{"formula": "CsPdGaF₆", "sg": "P312", "xc": "HSE", "computed least direct gap [eV]": 4.27}
{"formula": "Rb₄AuOBr", "sg": "I4mm", "xc": "r2SCAN+rVV10", "energy above hull [meV/atom]": 34, "cohesive energy [eV/atom]": 2.74, "density [g/cm³]": 4.24, "formation energy with spin-orbit coupling [eV/atom]": -1.079}
{"formula": "Li₄Cu₂GaGe", "sg": "P-4m2", "xc": "r²SCAN", "plasma frequency [eV]": 6.53, "rms Fermi velocity [×10⁵ m/s]": 9.00, "resistivity times mean free path [×10⁻¹⁶ Ω m²]": 10.7, "lowest plasma frequency [eV]": 5.84, "highest plasma frequency [eV]": 6.85, "resistivity times mean free path along best axis [×10⁻¹⁶ Ω m²]": 9.72}
{"formula": "NaIn₂PaTe₄", "sg": "P2/m", "xc": "r2SCAN+rVV10", "formation energy [eV/atom]": -0.71}
{"formula": "Na₆FeBr₆Cl₂", "sg": "Fm-3m", "xc": "HSE", "computed least direct gap [eV]": 3.89}
{"formula": "RhCuZnGa", "sg": "F-43m", "xc": "r²SCAN", "electrons per atom (filled shells, Rh 4d)": 8.6, "band centre from the Fermi level (filled shells, Rh 4d) [eV]": -2.74, "electrons per atom (filled shells, Cu 3d)": 9.8, "band centre from the Fermi level (filled shells, Cu 3d) [eV]": -3.57, "electrons per atom (filled shells, Zn 3d)": 10, "band centre from the Fermi level (filled shells, Zn 3d) [eV]": -7.74}
{"formula": "C₉H₁₃EuN₄O₉", "sg": "P-1", "xc": "r2SCAN+rVV10", "bulk modulus [GPa]": 33}
{"formula": "MgZrRhPt", "sg": "F-43m", "xc": "r²SCAN", "nearest neighbours (Mg–Pt) [Å]": 2.79, "nearest neighbours (Mg–Rh) [Å]": 2.79, "nearest neighbours (Zr–Rh) [Å]": 2.79}
{"formula": "Y₂MgZrN", "sg": "P4/mmm", "xc": "r²SCAN", "quadrupole coupling size (N) [MHz]": 0.546, "highest NQR line (N) [MHz]": 0.410}
{"formula": "Rh₂IrPt₂", "sg": "Immm", "xc": "r²SCAN", "volume [Å³/atom]": 14.4}
{"formula": "La₂ScSnO", "sg": "P4/mmm", "xc": "r²SCAN", "elastic constant (C11) [GPa]": 118, "elastic constant (C12) [GPa]": 12.4, "elastic constant (C13) [GPa]": 63.6, "elastic constant (C33) [GPa]": 158, "elastic constant (C44) [GPa]": 52.2, "elastic constant (C66) [GPa]": 11.1}
{"formula": "LaPt₃As", "sg": "I4mm", "xc": "r²SCAN", "permittivity at 633 nm (ε1)": 1.8, "permittivity at 633 nm (ε2)": 10}
{"formula": "C₇H₈Cl₃N₄ORe", "sg": "P-1", "xc": "r2SCAN+rVV10", "elastic constant (C24) [GPa]": -1.6, "elastic constant (C25) [GPa]": -1.1, "elastic constant (C26) [GPa]": -2.6, "elastic constant (C34) [GPa]": -0.6, "elastic constant (C35) [GPa]": 2.3, "elastic constant (C36) [GPa]": 2.9}
{"formula": "V₅MoRh₂", "sg": "Amm2", "xc": "r²SCAN", "formation energy [eV/atom]": -0.29}
{"formula": "Pb₂P₃O₁₀", "sg": "Cm", "xc": "r²SCAN", "electrons per atom (filled shells, O 2p)": 5.0, "band centre from the Fermi level (filled shells, O 2p) [eV]": -3.12}
{"formula": "SbOSe", "sg": "C2", "xc": "r2SCAN+rVV10", "hole mass (at 16° from c) [m_e]": 0.43, "hole mass (along b) [m_e]": 0.82, "hole mass (at 16° from the normal to the bc plane) [m_e]": 1.4}
{"formula": "CaMg4Ag2", "sg": "Cmmm", "xc": "r²SCAN", "interband ε2 (3 eV)": 4.3, "interband ε2 (5 eV)": 1.7}
{"formula": "CaYZn₂", "sg": "P4/mmm", "xc": "r²SCAN", "interband ε2 (3 eV)": 13, "interband ε2 (5 eV)": 4.3}
{"formula": "fluorite-type AuGa₂", "xc": "r²SCAN", "interband ε2 (3 eV)": 12, "interband ε2 (5 eV)": 3.5}
{"formula": "MoFeCoNi", "sg": "I-4m2", "xc": "r²SCAN", "nearest neighbours (Fe–Co) [Å]": 2.56, "nearest neighbours (Mo–Co) [Å]": 2.56, "nearest neighbours (Mo–Ni) [Å]": 2.56}
{"formula": "BaLaZrN₃", "sg": "P2₁/m", "xc": "r²SCAN", "quadrupole coupling size (La) [MHz]": 77.8, "highest NQR line (La) [MHz]": 16.5, "field gradient Vzz (Zr) [×10²¹ V/m²]": 5.04, "field gradient's asymmetry (Zr)": 0.70, "quadrupole coupling size (Zr) [MHz]": 21.4, "highest NQR line (Zr) [MHz]": 5.96}
{"formula": "tau-boride U₂Co₂₁B₆", "xc": "r²SCAN", "plasma frequency [eV]": 2.19, "rms Fermi velocity [×10⁵ m/s]": 1.50, "resistivity times mean free path [×10⁻¹⁶ Ω m²]": 20.1, "spin polarisation of current [%]": 22}
{"formula": "Ta6Nb5Au", "sg": "Immm", "xc": "r²SCAN", "interband ε2 (3 eV)": 16, "interband ε2 (5 eV)": 17}
{"formula": "Ba₃Zn₃Ga", "sg": "C2/m", "xc": "r²SCAN", "volume [Å³/atom]": 31.8}
{"formula": "Zr₃Ni₂Pd₂Sb₄", "sg": "Pm", "xc": "r²SCAN", "mean Bader basin volume (Zr) [Å³]": 15.1, "mean Bader basin volume (Ni) [Å³]": 14.2, "mean Bader basin volume (Pd) [Å³]": 20.6, "mean Bader basin volume (Sb) [Å³]": 26.3}
{"formula": "V2RhPd2Pt", "sg": "Pmc21", "xc": "r²SCAN", "net magnetic moment [μB/atom]": 0.00}
{"formula": "Na₃AuO₂", "sg": "P4₂/mnm", "xc": "r²SCAN", "gap slope with pressure [meV/GPa]": 5.0, "computed gap slope with log volume [eV]": -0.22, "computed least direct gap slope with log volume [eV]": -0.22, "hydrostatic bulk modulus [GPa]": 44.3}
{"formula": "Pd3Cu2Ga4", "sg": "C2/m", "xc": "r²SCAN", "elastic constant (C44) [GPa]": 45.1, "elastic constant (C55) [GPa]": 23.1, "elastic constant (C66) [GPa]": 43.1, "elastic constant (C15) [GPa]": -7.1, "elastic constant (C25) [GPa]": 3.7, "elastic constant (C35) [GPa]": -4.4}
{"formula": "Y₂Ni₄InSn₃", "sg": "P-4m2", "xc": "r²SCAN", "plasma frequency [eV]": 4.59, "rms Fermi velocity [×10⁵ m/s]": 5.13, "resistivity times mean free path [×10⁻¹⁶ Ω m²]": 12.6, "lowest plasma frequency [eV]": 4.07, "highest plasma frequency [eV]": 4.82, "resistivity times mean free path along best axis [×10⁻¹⁶ Ω m²]": 11.1}
{"formula": "EuHo2S4", "sg": "Pnma", "xc": "r²SCAN", "shear modulus [GPa]": 36.0, "Young's modulus [GPa]": 90.8, "Poisson ratio": 0.26, "density [g/cm³]": 6.09, "hydrostatic bulk modulus [GPa]": 62.1, "universal anisotropy index": 0.29}
{"formula": "Sr₂Au₆ZnSi", "sg": "R-3m", "xc": "r²SCAN", "states at the Fermi level per eV per atom of its element (Sr 4d)": 0.45, "states at the Fermi level per eV per atom of its element (Au 5d)": 0.067, "states at the Fermi level per eV per atom of its element (Zn 3d)": 0.010, "states at the Fermi level per eV per atom of its element (Si 3p)": 0.41}
{"formula": "TiPd2Zn2In", "sg": "P-3m1", "xc": "r²SCAN", "formation energy [eV/atom]": -0.43}